Calculated properties

## Ca1 La3 Sn2 in P-3m1, #164
r²SCAN results
remark: doubtful: the cell and its end members may not have kept one structure
energy of mixing from La2Sn and Ca2Sn in the P63/mmc structure: 27.08 meV/atom